{"compound": "lonsdaleite Ge", "system": "+2.4% (0001) biaxial strain", "method": "r2SCAN", "energy relative to the unstrained cell [meV/atom]": 14.06, "mean in-plane stress, positive in tension [GPa]": 3.869}
{"compound": "ordered Mg₀.₅Zn₀.₅O", "space_group": "P3m1, #156", "system": "+1.6% (0001) biaxial strain", "method": "RPBE", "energy relative to the unstrained cell [meV/atom]": 3.584, "mean in-plane stress, positive in tension [GPa]": 2.549}
{"compound": "GeO₆PbSiSr", "space_group": "Pmmm, #47", "system": "(001) plane strained biaxially by +3%, remaining dimensions unchanged", "method": "PBEsol", "energy relative to the unstrained cell [meV/atom]": 26.65, "mean in-plane stress, positive in tension [GPa]": 12.67}
{"compound": "monoclinic O₂Zr", "system": "+1% axial strain in the [010] direction", "method": "PBE", "remark": "doubtful: it includes the strain energy of another functional's geometry", "energy relative to the unstrained cell [meV/atom]": 0.097}
{"compound": "cubic double perovskite Ba₂MgO₆W", "system": "uniaxial [001] strain of -4.5%, laterally clamped", "method": "MACE-MPA-0 (machine-learned potential)", "energy relative to the unstrained cell [meV/atom]": 19.54, "uniaxial stress, positive in tension [GPa]": -10.98}
{"compound": "rock-salt InN", "space_group": "Fm-3m", "system": "-0.75% biaxial strain in the (001) plane", "method": "GFN1-xTB (tight binding)", "energy relative to the unstrained cell [meV/atom]": 1.409, "mean in-plane stress, positive in tension [GPa]": -2.470}
{"compound": "Ag₂MgS₄Si", "space_group": "I4̄, #82", "system": "+3% (001) biaxial strain", "method": "PBEsol", "energy relative to the unstrained cell [meV/atom]": 6.275, "mean in-plane stress, positive in tension [GPa]": 1.547}
{"compound": "Ba₂Bi₄MnRu", "space_group": "I4̄m2, #119", "system": "+1.5% (001) biaxial strain", "method": "MACE-MPA-0 (machine-learned potential)", "energy relative to the unstrained cell [meV/atom]": 1.761, "mean in-plane stress, positive in tension [GPa]": 0.575}
{"compound": "O₄PbSr₂", "space_group": "Pbam, #55", "system": "+0.75% axial strain in the [100] direction", "method": "PET-OMat-S (machine-learned potential)", "energy relative to the unstrained cell [meV/atom]": 0.399, "uniaxial stress, positive in tension [GPa]": 1.022}
{"compound": "CrFeO₄", "system": "free-standing 2D crystal, uniaxial strain of -1.5% in the sheet plane, transverse to the shortest primitive vector", "method": "PET-OMat-S (machine-learned potential)", "energy relative to the unstrained cell [meV/atom]": 1.410, "uniaxial stress, positive in tension [N/m]": -1.181}
{"compound": "ordered PbSe₀.₅Te₀.₅", "space_group": "P4/mmm, #123", "system": "uniaxial [110] strain of +1.5%, laterally clamped", "method": "GFN1-xTB (tight binding)", "energy relative to the unstrained cell [meV/atom]": 5.693, "uniaxial stress, positive in tension [GPa]": 4.156}
{"compound": "Co₅NiTi₄", "space_group": "P4/mmm, #123", "system": "uniaxial [100] strain of +2.4%, laterally clamped", "method": "PET-OMat-S (machine-learned potential)", "energy relative to the unstrained cell [meV/atom]": 4.684, "uniaxial stress, positive in tension [GPa]": 4.861}
{"compound": "wurtzite Si₀.₅Ge₀.₅", "system": "-2.4% (112̄0) biaxial strain", "method": "LDA", "energy relative to the unstrained cell [meV/atom]": 14.71, "mean in-plane stress, positive in tension [GPa]": -4.681}
{"compound": "CaMg2Sb2", "space_group": "P-3m1", "system": "-0.5% uniaxial strain along [11-20]", "method": "PBE", "energy relative to the unstrained cell [meV/atom]": 0.152, "uniaxial stress, positive in tension [GPa]": -0.327}
{"compound": "PtYZn", "space_group": "I4mm, #107", "system": "+0.75% shear deformation between [001] and [100]", "method": "PET-MAD-S 1.6 (machine-learned potential)", "energy relative to the unstrained cell [meV/atom]": 0.037, "shear stress [GPa]": 0.138}
{"compound": "ordered Ba₀.₅Sr₀.₅TiO₃", "space_group": "Cm, #8", "system": "-3% (001) biaxial strain", "method": "rigid-ion Morse (force field)", "remark": "doubtful", "energy relative to the unstrained cell [meV/atom]": 17.97, "mean in-plane stress, positive in tension [GPa]": -8.122}